Simulation summary

We ran DFT (r2SCAN) on beta-MoGe2 and found that its bulk modulus K is 177 GPa. We ran r2SCAN+rVV10 on the (10-12) surface of La5CuBi3 (P63/mcm) and found that its workfunction is 3.14 eV. We ran DFT (r2SCAN) on Co3Ga (P6_3/mmc, No. 194) and found that its minimum site-exchange energy of two unlike atoms is 0.05 eV. We ran DFT (r2SCAN) on URh2Sn (Pnma, No. 62) and found that its G-modulus is 39 GPa and its Young's modulus (Y) is 109 GPa. When Bi3AsS6 (P21/m) is calculated with DFT (r2SCAN), the formation energy from the elements is -0.30 eV/atom. We ran an optimally tuned hybrid (PBE-based) on Ba3MoO6 (P2_1/c, No. 14) and found that its optimally tuned αSR is 19.6 % and its spread of the Wannier function used for tuning is 1.55 Å². We ran DFT (r2SCAN) on β-Rb2CO3 (Pnma, No. 62) and found that its total magnetic moment per atom is 0.00 μB/atom. We ran RPBE on a (010)-oriented Pd5Te2 surface (C2/m, No. 12) (slab: large) and found that its RPBE adsorption energy of OOH is 3.98 eV. We ran DFT (r2SCAN) on TaNb7 (I4/mmm, No. 139) and found that its formation energy from the elements is 0.00 eV/atom. When the (20-5) surface of Bi3SbTe6 (P21/m) is calculated with DFT (r2SCAN) (remark: may be polar), the surface energy per unit area is 0.12 J/m^2. We ran rev-vdW-DF2 on IrTe2 (P-3m1, No. 164) and found that its total magnetic moment per atom is 0.00 μB/atom. We ran r2SCAN+rVV10 on Sb4Te2S (R-3m, No. 166) and found that its formation energy from the elements is -0.12 eV/atom.